Calculations on N on P's site next to Si on Ga's site in zinc-blende GaP in F-43m (charge -1, Cs symmetry) with RPBE at r2SCAN's lattice yield a N-Si bond distance at the defect in the 64-site cell with one k-point of 1.743 Å.

With RPBE at r2SCAN's lattice, we obtain for La on Hf's site next to N on O's site in HfSiO4 in I41/amd (charge 0, Cs symmetry) a d(N–Si) at the defect of 1.745 Å.